Calculated properties

Compound, Case, Theory, Remark, Result
"methylated a-SiO2 representing SiOCH, with surface densities of 2.8 nm⁻² for Si-CH3 and 1.4 nm⁻² for OH", "tricarbonyl(1,3-cyclohexadiene)ruthenium adsorbed on a full inhibitor layer of (dimethylamino)trimethylsilane (bound by SiMe3(NMe2) + H* → SiC3H9* + C2H7N; 0.7 per nm²), at a gas pressure of 10 Pa, in a 1.45 nm² simulation cell", transition-state theory on HSE06-D3(BJ)//r2SCAN+rVV10, not checked against measurements; one patch of a glass that a learned potential made; the slab may have a lower form; with estimated vibrations, "log10(θ) at adsorption-desorption equilibrium for the intact molecule, 250 °C, reactions ignored -8.3"
a-Si3N4 with 4.3 NH2/nm² and 4.3 NH/nm², "MoCl5 adsorbed on a full inhibitor layer of methanesulfonic acid (bound by MeSO3H + NH2* → CH3SO3* + NH3; 3.4 per nm²), at a gas pressure of 10 Pa, in a 1.16 nm² simulation cell", transition-state theory on r2SCAN+rVV10, not checked against measurements; one patch of a glass that a learned potential made; the slab has a lower form; with estimated vibrations, "log10(θ) at adsorption-desorption equilibrium for the intact molecule, 400 °C, reactions ignored -9.2"
clean TiN(100), "bis(cyclopentadienyl)dihydridomolybdenum adsorbed on a full inhibitor layer of aniline (bound by aniline → C6H6N* + ½ H2; 4.5 per nm²), less one molecule per cell,, at a gas pressure of 10 Pa, in a 1.78 nm² simulation cell", transition-state theory on optB88-vdW//r2SCAN+rVV10, not checked against measurements; with estimated vibrations, "log10(θ) at adsorption-desorption equilibrium for the intact molecule, 250 °C, reactions ignored -7.1"
bare W(110), "tetrakis(dimethylamido)molybdenum adsorbed on a full inhibitor layer of acetic acid (bound by AcOH → C2H3O2* + ½ H2; 7.4 per nm²), less one molecule per cell,, 1.48 nm² cell, gas at 10 Pa", transition-state theory on r2SCAN+rVV10, not checked against measurements; with estimated vibrations, "log10(θ) at adsorption-desorption equilibrium for the intact molecule, 250 °C, reactions ignored -11.1"
clean Cu(111), "HfCl4 adsorbed on a full inhibitor layer of benzenethiol (bound by PhSH → C6H5S* + ½ H2; 5.4 per nm²), at a gas pressure of 10 Pa, in a 1.48 nm² simulation cell", transition-state theory on r2SCAN+rVV10, not checked against measurements; with estimated vibrations, "log10(θ) at adsorption-desorption equilibrium for the intact molecule, 250 °C, reactions ignored -10.2"
clean Ru(0001), "tetrakis(ethylmethylamido)hafnium adsorbed on a full inhibitor layer of trimethoxy(propyl)silane (bound by Si(nPr)(OMe)3 → SiC6H15O3* + ½ H2; 1.9 per nm²), at a gas pressure of 10 Pa, in a 1.57 nm² simulation cell", transition-state theory on optB88-vdW//r2SCAN+rVV10, not checked against measurements; with estimated vibrations, "log10(θ) at adsorption-desorption equilibrium for the intact molecule, 250 °C, reactions ignored -6.4"
amorphous HfO2 with 6.7 OH per nm², "tetrakis(dimethylamido)hafnium adsorbed on a full inhibitor layer of butylphosphonic acid (bound by BuPO3H2 + OH* → PC4H10O3* + H2O; 3.3 per nm²), less one molecule per cell,, 1.19 nm² cell, gas at 10 Pa", transition-state theory on ωB97M-V//r2SCAN+rVV10, not checked against measurements; one patch of a glass that a learned potential made; with estimated vibrations, "log10(θ) at adsorption-desorption equilibrium for the intact molecule, 250 °C, reactions ignored -4.7"
OH-terminated amorphous Al2O3 (7.2 OH nm⁻²), "imidazole adsorbed, at a gas pressure of 10 Pa, in a 1.11 nm² simulation cell", transition-state theory on rev-vdW-DF2//r2SCAN+rVV10, not checked against measurements; one patch of a glass that a learned potential made; the slab has a lower form, "log10(θ) at adsorption-desorption equilibrium for the intact molecule, 250 °C, reactions ignored -0.3"
clean Mo(110), "tetrakis(dimethylamido)hafnium adsorbed on a full inhibitor layer of butanal (bound by butanal → C4H7O* + ½ H2; 5.9 per nm²), at a gas pressure of 10 Pa, in a 1.54 nm² simulation cell", transition-state theory on rev-vdW-DF2//r2SCAN+rVV10, not checked against measurements; with estimated vibrations, "log10(θ) at adsorption-desorption equilibrium for the intact molecule, 250 °C, reactions ignored -11.1"
bare Ir(111), "tricarbonyl(trimethylenemethane)ruthenium adsorbed, 1.02 nm² cell, gas at 10 Pa", transition-state theory on r2SCAN+rVV10, the adsorbed molecule has a nearly broken bond, "log10(θ) at adsorption-desorption equilibrium for the intact molecule, 250 °C, reactions ignored 0.0"
bare C54-TiSi2(001), "MoO2Cl2 adsorbed on a full inhibitor layer of pyridine (bound by pyridine → C5H4N* + H*; 3.8 per nm²), 1.57 nm² cell, gas at 10 Pa", transition-state theory on rev-vdW-DF2//r2SCAN+rVV10, "not checked against measurements; it binds more strongly between the inhibitors; the adsorbed precursor is ionized, so this holds only at about one per cell; the slab has a lower form; with estimated vibrations", "log10(θ) at adsorption-desorption equilibrium for the intact molecule, 400 °C, reactions ignored -5.3"